{"compound": "tetragonal K₂TcBr₆", "space_group": "P4/mnc", "method": "r2SCAN+rVV10", "ρ [g/cm³]": 4.02, "energy above the convex hull of competing phases [meV atom⁻¹]": -77, "cohesive energy (E_coh) [eV per atom]": 3.20}
{"compound": "cubic TiF₂", "space_group": "Fm3̄m", "measured": "TiF2 (phase not stated): density 3.7 g/cm³", "method": "r2SCAN+U", "ρ [g/cm³]": 4.15, "energy above the convex hull of competing phases [meV atom⁻¹]": -98}
{"compound": "triclinic La₆NiBr₁₀", "space_group": "P1̄", "method": "r2SCAN+rVV10", "total magnetic moment per atom [μB per atom]": 0.0}
{"compound": "cubic Ni₃Si", "space_group": "Pm3̄m", "method": "a learned potential", "ML-potential energy change for the most favourable interchange of two atoms (ML-relaxed cells, not DFT-relaxed) [eV]": 1.57, "energy above the parent crystal of the most favorable other chemical ordering, from a machine-learning interatomic potential in cells optimized by it and not by DFT (smallest cells, or any if clearly below the parent) [meV atom⁻¹]": 43}